rev-vdW-DF2 predicts that MeSH adsorbed on TiN(111), with a full layer of O in the places of the next N, and H on one O in three (intact molecule, surface coverage 1.08 nm^-2) (remark: not checked against measurements; an idealized termination) has an adsorbate binding energy E_b (more negative = stronger binding) of -0.56 eV.
rev-vdW-DF2//r2SCAN+rVV10 gives MoO2Cl2(ads) on freestanding ML-WSe2 (intact molecule, surface coverage 0.66 nm^-2) (remark: not checked against measurements) an adsorbate binding energy E_b (more negative = stronger binding) of -0.37 eV.
RPBE//rev-vdW-DF2 predicts that CH3NC(CH3)NCH2_ads on ruthenium (10-15) (remark: the same calculation in rev-vdW-DF2 missed its lab check) has an adsorption energy ΔE_ads (exothermic negative) of -2.32 eV and an E_f [CH4(g)/NH3(g)/H2(g) reference] of 4.47 eV.
r2SCAN+rVV10 gives atomic N adsorbed on fluorinated monoclinic HfO2(-111), with 18.3 F per nm² (areal density of adsorbates: 0.76 nm⁻²) (remark: not checked against measurements; the surface is metastable, as it has a lower form; a bond of the surface opens) an adsorbate binding energy E_b (more negative = stronger binding) of -0.61 eV and an adsorption energy relative to ½ N2 of 4.18 eV.
optB88-vdW//rev-vdW-DF2 gives atomic Cl adsorbed on Si-terminated tetragonal MoSi2(112) precovered with 8.1 Cl per nm² (lateral cell area: 1.24 nm²) (remark: the same calculation in rev-vdW-DF2 missed its lab check on clean surfaces; the surface itself rearranges; the layer has a lower arrangement that the search missed; may include a further rebuilding of the surface) an adsorption energy ΔE_ads (exothermic negative) of -2.49 eV and an adsorption energy difference from the bare surface (positive if weaker) of 1.28 eV.
r2SCAN+rVV10 predicts that RuCp2 adsorbed on bare rutile TiO2(110) (intact molecule, surface coverage 0.87 nm^-2) (remark: not checked against measurements; depends on the slab's thickness) has an adsorbate binding energy E_b (more negative = stronger binding) of -0.88 eV.
rev-vdW-DF2 predicts that ScBr3 adsorbed on Al/Sc-terminated Al3Sc(111) (remark: this method missed its lab check) has an adsorption energy ΔE_ads (exothermic negative) of -3.21 eV and a formation energy relative to Sc(s), HBr(g) and H2(g) of -7.59 eV.
r2SCAN+rVV10//rev-vdW-DF2 gives AlH(N(CH3)2)2 adsorbed on Al-terminated Al3Ta(110) (remark: the same calculation in rev-vdW-DF2 missed its lab check) an adsorption energy ΔE_ads (exothermic negative) of -3.31 eV and a reaction energy to form it from solid aluminum and gaseous CH4, NH3 and H2 of 0.92 eV.
r2SCAN+rVV10//rev-vdW-DF2 predicts that SiH3CH3 adspecies on the Si termination of NbSi2(10-12) (remark: the same calculation in rev-vdW-DF2 missed its lab check) has an adsorption energy ΔE_ads (exothermic negative) of -0.91 eV and an E_f [CH4(g)/SiH4(g)/H2(g) reference] of -0.65 eV.
RPBE-D3//r2SCAN+rVV10 predicts that SiF4 on the Si(100)-(2×1):Cl surface, one Cl on every dimer atom (intact molecule, surface coverage 0.85 nm^-2) (remark: not checked against measurements) has an adsorbate binding energy E_b (more negative = stronger binding) of -0.13 eV.
HSE06-D3//r2SCAN+rVV10 predicts that CO2 on Si0.5Ge0.5(100) with mixed Si–Ge dimers, OH on the Si end and H on the Ge end, on alternate sides of the row (intact molecule, surface coverage 0.82 nm^-2) (remark: not checked against measurements; one random arrangement of the alloy; at best metastable, as a reacted form is lower in r2SCAN+rVV10) has an adsorbate binding energy E_b (more negative = stronger binding) of -0.34 eV.
HSE06-D3//r2SCAN+rVV10 predicts that TiI4 adsorbed on hydroxylated monoclinic ZrO2(-111), with 4.5 bridging OH per nm² (coverage 0.75 per nm², intact) (remark: not checked against measurements; a bond of the surface opens) has an adsorbate binding energy E_b (more negative = stronger binding) of -3.55 eV.
rev-vdW-DF2//r2SCAN+rVV10 gives CH3F adsorbed on α-cristobalite SiO2(101) with 4.9 single silanols per nm² (coverage 0.61 per nm², intact) (remark: the same calculation in r2SCAN+rVV10 missed its lab check) an adsorbate binding energy E_b (more negative = stronger binding) of -0.36 eV.
rev-vdW-DF2 gives TiF3 adsorbed on the Si-terminated C54-TiSi2(111) surface precovered with 8.8 Si atoms/nm² (lateral cell area: 1.36 nm²) (remark: this method missed its lab check on clean surfaces) an adsorption energy ΔE_ads (exothermic negative) of -1.63 eV and an adsorption energy difference from the bare surface (positive if weaker) of 0.14 eV.
RPBE-D3//r2SCAN+rVV10 predicts that BF3(ads) on bare β-phase Ga2O3(010) (intact molecule, surface coverage 0.73 nm^-2) (remark: not checked against measurements; the surface is metastable, as it has a lower form) has an adsorbate binding energy E_b (more negative = stronger binding) of -1.72 eV.
HSE06-D3//r2SCAN+rVV10 predicts that AlMe3 adsorbed on bare amorphous InGaZnO4 (coverage 0.86 per nm², intact) (remark: not checked against measurements; one small patch, and a learned potential made the glass; counts from the monomer, though the vapour can be largely dimers; at best metastable, as a reacted form is lower in r2SCAN+rVV10) has an adsorbate binding energy E_b (more negative = stronger binding) of -2.44 eV.
RPBE//rev-vdW-DF2 predicts that CH3C(CH2)CH3 adsorbed on Mo(111) (remark: the same calculation in rev-vdW-DF2 missed its lab check) has an adsorption energy ΔE_ads (exothermic negative) of -0.14 eV and a reaction energy of formation from gaseous CH4 and gaseous H2 of 3.53 eV.
r2SCAN+rVV10 predicts that HN(CH3)2 on clean Rh(111) (intact molecule, surface coverage 1.01 nm^-2) (remark: this method missed its lab check) has an adsorbate binding energy E_b (more negative = stronger binding) of -1.61 eV.
RPBE//rev-vdW-DF2 gives the SiCl3CH3 adsorbate on the Si termination of TiSi(210) (axis convention b < c < a) (remark: the same calculation in rev-vdW-DF2 missed its lab check) an adsorption energy ΔE_ads (exothermic negative) of 0.18 eV and a formation energy relative to CH4(g), SiH4(g), HCl(g) and H2(g) of -1.78 eV.
r2SCAN+rVV10//rev-vdW-DF2 predicts that H2O on Al/Ni-terminated NiAl(110) with 10.7 preadsorbed O atoms/nm² (lateral cell area: 0.94 nm²) (remark: the same calculation in rev-vdW-DF2 missed its lab check on clean surfaces; the surface itself rearranges) has an adsorption energy ΔE_ads (exothermic negative) of -1.35 eV and an adsorption energy difference from the bare surface (positive if weaker) of -0.71 eV.
r2SCAN+rVV10 predicts that MeOH adsorbed on a free monolayer of MoS2, with one top S in 16 missing (intact molecule, surface coverage 0.72 nm^-2) (remark: not checked against measurements) has an adsorbate binding energy E_b (more negative = stronger binding) of -0.32 eV.
ωB97M-V//r2SCAN+rVV10 gives AlEt3 adsorbed on Ge(100)-(2×1), with one Cl on each dimer atom (coverage 0.78 per nm², intact) (remark: not checked against measurements; counts from the monomer, though the vapour can be largely dimers; at best metastable, as a reacted form is lower in r2SCAN+rVV10) an adsorbate binding energy E_b (more negative = stronger binding) of -0.61 eV.
r2SCAN+rVV10//rev-vdW-DF2 gives adsorbed cyclic CH(SiI3)CHCHCHCH on the CoSi(100) surface exposing both Co and Si (remark: the same calculation in rev-vdW-DF2 missed its lab check; the slab's lower magnetic state isn't used) an adsorption energy ΔE_ads (exothermic negative) of -2.54 eV and a formation energy relative to HI(g), SiH4(g), CH4(g) and H2(g) of 1.95 eV.
r2SCAN+rVV10 gives SiH4 on AlN(10-10) capped by one F per surface Al and one H per surface N (intact molecule, surface coverage 1.08 nm^-2) (remark: not checked against measurements) an adsorbate binding energy E_b (more negative = stronger binding) of -0.30 eV.